tetragonal Tl2Ba2CuO6, (100) biaxial strain, ε = +3% / DFT-PBE / density of states within about 0.4 eV of the Fermi level 0.122 states/eV per atom / energy relative to the unstrained cell 10.77 meV/atom / mean in-plane stress, positive in tension 3.572 GPa
W3ReS4Se4 (P3m1, trigonal), (0001) plane strained biaxially by +2%, remaining dimensions unchanged / r²SCAN+D3(BJ) / density of states within about 0.4 eV of the Fermi level 0.237 states/eV per atom / energy relative to the unstrained cell 8.105 meV/atom / mean in-plane stress, positive in tension 3.505 GPa
Mn2FeNi9 (Cmmm), +2% biaxial strain in the (001) plane / DFT-PBE / density of states within about 0.4 eV of the Fermi level 0.788 states/eV per atom / spin polarisation near the Fermi level -19.34 % / largest spin moment on one atom 3.465 μB
RbAu4In2 (I4/mcm, tetragonal) / DFT-PBE / density of states within about 0.4 eV of the Fermi level 0.363 states/eV per atom
Ru7Si4 (P-6m2, hexagonal), in the Ni7Si4 lattice / WC / density of states within about 0.4 eV of the Fermi level 0.852 states/eV per atom
NbMo3S8 (Imm2, orthorhombic), (010) biaxial strain, ε = +0.8% / PBE+D3(BJ) (remark: doubtful) / density of states within about 0.4 eV of the Fermi level 0.238 states/eV per atom
NbWS2Se2 (P3m1, trigonal) / DFT-PBE (remark: doubtful) / density of states within about 0.4 eV of the Fermi level 0.372 states/eV per atom
Hf4AlN3 (P6_3/mmc, hexagonal), (0001) plane strained biaxially by +1.5%, remaining dimensions unchanged / DFT-r2SCAN / density of states within about 0.4 eV of the Fermi level 0.238 states/eV per atom
Hf2ZrVO8 (Cmmm, orthorhombic), (001) plane strained biaxially by -3.6%, remaining dimensions unchanged / DFT-PBEsol / density of states within about 0.4 eV of the Fermi level 0.304 states/eV per atom / spin polarisation near the Fermi level 97.34 % / largest spin moment on one atom 0.953 μB / energy relative to the unstrained cell 51.45 meV/atom / mean in-plane stress, positive in tension -20.64 GPa
YCr6Ge6 (P6/mmm), -0.5% uniaxial strain along [0001] / DFT-PBE / density of states within about 0.4 eV of the Fermi level 0.789 states/eV per atom
RuCuAl4 (P2_1/m, monoclinic), uniaxially strained by +3% along [001] / DFT-PBEsol / density of states within about 0.4 eV of the Fermi level 0.411 states/eV per atom / energy relative to the unstrained cell 6.529 meV/atom
Zr5TiN6 (Pmmm, orthorhombic), (001) biaxial strain, ε = -2% / AM05 / density of states within about 0.4 eV of the Fermi level 0.337 states/eV per atom